compound, symmetry, method, volume per atom [Å3/atom]
ZnHgSSe, "R3m, no. 160", PET-MAD-S 1.6 (machine-learned potential), 24.4